Simulation summary

At the DD-PBE0 on HSE06 geometries level, ruthenium at the hafnium position in monoclinic hafnium oxide (charge 0, spin 1, about C1 symmetry) shows a total hafnium spin population of 0.02 electrons, a total oxygen spin population of 0.41 electrons and a total ruthenium spin population of 1.57 electrons.

According to PBEsol on HSE06 geometries, nitrogen at the oxygen position in HZO in Pc, #7 (polar orthorhombic phase, Hf and Zr in alternate (001) planes, charge +2, spin 1/2, on the O site with 2 Hf and 1 Zr at a mean 2.11 Å, about C1 symmetry) has a total hafnium spin population of 0.02 electrons, a total nitrogen spin population of 0.68 electrons, a total oxygen spin population of 0.29 electrons and a total zirconium spin population of 0.01 electrons.

At the PBEsol on HSE06 geometries level, N on O's site in HfSiO4 in I41/amd (charge +2, spin 1/2, about C1 symmetry) (remark: a lower, rearranged state exists) shows a total hafnium spin population of 0.00 electrons, a total nitrogen spin population of 0.69 electrons, a total oxygen spin population of 0.29 electrons and a total silicon spin population of 0.01 electrons.